α-cristobalite SiO2(101) with 4.9 single silanols per nm², reaction O-Zr(NEtMe)2(OH)* + H2O → O-Zr(NEtMe)(OH)2* + HNEtMe (co-reactant's ligand exchange; following O-H* + Zr(NEtMe)4 → O-Zr(NEtMe)3* + HNEtMe and then O-Zr(NEtMe)3* + H2O → O-Zr(NEtMe)2(OH)* + HNEtMe; the grafted Zr is bonded to one O and one OH of the surface), 1.63 nm² cell by rev-vdW-DF2//r²SCAN+rVV10 (remark: not checked against measurements) => binding energy of the reactant to the surface (negative if bound) -0.81 eV, energy of reaction ΔE_r (reactants and products both separated) -0.60 eV, reaction energy ΔE from non-interacting reactants to adsorbed products, desorption not included -1.46 eV, energy required to desorb the gaseous product 0.86 eV